| Formula | Space group | System | Theory | Result |
|---|---|---|---|---|
| Sr2ZrO4 | Pbam, no. 55 | - | DFT-r2SCAN | nearest neighbours (Zr–O) 2.07 Å; nearest neighbours (Sr–O) 2.49 Å |
| ZnSeO4 | Cmcm, no. 63 | at 300 K | DFT-r2SCAN | frequency below which heat is carried in 100 nm grains (50%) 80 cm-1; frequency below which heat is carried in 100 nm grains (90%) 226 cm-1 |
| Li9NS3 | Pm-3m, no. 221 | at 300 K | DFT-r2SCAN | cubic forces at classical thermal displacements percent of harmonic 19; four phonon percent of heat carrying phonons scattering 16; tunnelling percent of conductivity 16 |
| Zn(IO3)2 | P21, no. 4 | n-type carriers | HSE06+SOC | Seebeck coefficient at 300 K (doping 1e+18 per cm³) -665 μV/K; Seebeck coefficient at 300 K (doping 1e+19 per cm³) -467 μV/K; Seebeck coefficient at 300 K (doping 1e+20 per cm³) -271 μV/K; Seebeck coefficient at 300 K (doping 1e+21 per cm³) -90 μV/K |
| Ca5P8 | C2/m, no. 12 | - | DFT-r2SCAN | rms displacement along one axis at 0 K (Ca) 0.053 Å; rms displacement along one axis at 0 K (P) 0.050 Å |
| SrCuInS3 | P21/m, no. 11 | hole transport | HSE06+SOC | Seebeck coefficient at 900 K (doping 1e+18 per cm³) 693 μV/K; Seebeck coefficient at 900 K (doping 1e+19 per cm³) 494 μV/K; Seebeck coefficient at 900 K (doping 1e+20 per cm³) 294 μV/K; Seebeck coefficient at 900 K (doping 1e+21 per cm³) 82 μV/K |
| VBO4 | I-4, no. 82 | - | DFT-r2SCAN | percent change of axes for 1 percent of volume (a) 0.47; percent change of axes for 1 percent of volume (c) 0.05 |
| ordered Ba0.5Sr1.5Ge | Pmc21, no. 26 | - | DFT-r2SCAN | rms displacement at 298 K (Ba, a) 0.142 Å; rms displacement at 298 K (Ba, b) 0.133 Å; rms displacement at 298 K (Ba, c) 0.126 Å; rms displacement at 298 K (Sr, a) 0.134 Å; rms displacement at 298 K (Sr, b) 0.125 Å; rms displacement at 298 K (Sr, c) 0.137 Å |